{"formula": "BaLaZn2In2", "sg": "P-3m1", "xc": "r²SCAN", "volume [Å³ per atom]": 29}
{"formula": "Hg4SiGe3Se4", "sg": "Cm", "xc": "PBEsol", "volume [Å³ per atom]": 24}